First-principles data

Formula, Symmetry, System, Method, "E_ad (intact CH₄, r2SCAN) [eV]"
Na₂₆Li₂Mg₂₄RhBi₂₅, P4, (001) surface, DFT-r2SCAN, -0.12
Rh₃Bi₁₄, Fddd, (111) surface, DFT-r2SCAN, -0.19
CuZn₃₂Se₃₂, R3m, (112̄0) surface, DFT-r2SCAN, -0.10
tetragonal SrTiO3, I4/mcm, (100) surface, DFT-r2SCAN, -0.15
Sr₅Ga₂Ge, I4/mcm, (112) surface, DFT-r2SCAN, -0.14
Pd₁₃Te₃, Fd3̄m, (110) surface, DFT-r2SCAN, -0.20
Ir₃Pt₁₉Cu₂Si₁₂, P4̄2m, (113) surface, DFT-r2SCAN, -0.17